{"compound": "V2Fe4BeSi", "space_group": "P4/mmm, #123", "system": "(111) facet, no spin", "method": "r²SCAN", "WF [eV]": 4.2}
{"compound": "CoIr", "space_group": "P6_3/mmc, #194", "system": "(10-11) facet", "method": "r²SCAN", "WF [eV]": 5.0}
{"compound": "FeNiSbAs", "space_group": "P21/m", "system": "(110) surface", "method": "r²SCAN", "WF [eV]": 4.8}
{"compound": "WP", "space_group": "I4_1md, #109", "system": "(110) facet", "method": "r²SCAN", "WF [eV]": 4.7}
{"compound": "Ni2Pd3", "space_group": "P4/nmm, #129", "system": "(102) facet", "method": "PBEsol", "WF [eV]": 4.9}
{"compound": "Co2Rh", "space_group": "I4/mmm", "system": "(110) surface", "method": "r²SCAN", "WF [eV]": 4.9}
{"compound": "Fe4CoSiB2", "space_group": "I4/mcm, #140", "system": "(112) facet", "method": "r²SCAN", "WF [eV]": 4.2}
{"compound": "Fe5Si3", "space_group": "P63/mcm", "system": "(10-12) surface", "method": "r²SCAN", "WF [eV]": 4.7}